compound & symmetry & method & calculated band gap E$_{g}$ [eV] & lab value \\
\hline
Bi$_{2}$CaTeSe$_{3}$ & Pnma & DFT (r2SCAN) & 1.30 & - \\
CaTiF6 & Fm-3m & hybrid DFT (HSE06) & 7.07 & - \\
CuPd$_{2}$Ni & Fm-3m & DFT (r2SCAN) & 0.00 & - \\
RhSbTe$_{2}$S & Pnma & vdW-DF3-opt2 & 0.00 & - \\
Sc$_{4}$N & R-3m & DFT (r2SCAN) & 0.00 & - \\
Ga$_{4}$Co$_{8}$Fe$_{3}$Hf & R-3m & DFT (r2SCAN) & 0.00 & - \\
RuHfZnO$_{6}$ & P-1 & DFT (r2SCAN) & 0.00 & - \\
MgSc2O4 & Pnma & hybrid DFT (HSE06) & 5.59 & - \\
Sn$_{3}$InLiCs$_{4}$ & P1 & hybrid DFT (HSE06) & 0.73 & - \\
Fe$_{2}$Ni$_{4}$O$_{11}$ & R3m & r2SCAN+U & 0.62 & - \\
defect-spinel Al$_{2}$S$_{3}$ & - & DFT (r2SCAN) & 2.07 & Al2S3 (α, P61): band gap 4.1 eV (300 K) \\
Ca3YTe4 & C2/m & DFT (r2SCAN) & 0.00 & - \\
ZrTi2O5 & C2/m & r2SCAN+U & 1.33 & - \\
SrCaFeNbO6 & Cc & DFT (r2SCAN) & 1.11 & - \\
ZrSi$_{2}$N$_{4}$ & Cc & DFT (r2SCAN) & 3.06 & - \\
MoMgN$_{2}$ & R3m & hybrid DFT (HSE06) & 1.36 & - \\